Formula & Method & Remark & W_sep [J/m²] \\
\hline
Fm-3m YSe(100) on I-43m Li3NbO4(100) & r²SCAN+rVV10 & this method failed a lab check: work of separation & 0.77 \\